Simulation summary

[PBE+D3(BJ)] WVSe4 in P-6m2: volume = 19.5 Å³ per atom
[EAM (force field)] Fe3Ni2 in Fmmm, -0.5% biaxial strain in the (001) plane: energy relative to the unstrained cell = 0.660 meV/atom, mean in-plane stress, positive in tension = -1.895 GPa
[vdW-DF-cx] HfZrSnS6 in P3m1 (remark: doubtful: it includes the strain energy of another functional's geometry): formation energy = -1.47 eV per atom
[PBEsol] KLiH2S2 in P-4m2, at 4 GPa: mean electron effective mass = 0.47 electron masses
[PET-OMat-S (machine-learned potential)] Pd2Ni2SiGe3 in Pm, +3% biaxial strain in the (001) plane: energy relative to the unstrained cell = 12.43 meV/atom, mean in-plane stress, positive in tension = 4.318 GPa
[PBE] Ba4PbTi5O15 in P4/mmm, -1% uniaxial strain along [110]: mean electron effective mass = 0.65 electron masses
[PBEsol] magnesium silicon phosphide in Pna21 (remark: without LO-TO splitting): highest zone-center phonon frequency = 493 cm⁻¹
[vdW-DF] hexagonal close-packed aluminum: density of states within about 0.2 eV of the Fermi level = 0.417 states/eV per atom, mean Fermi velocity = 15.34 10⁵ m/s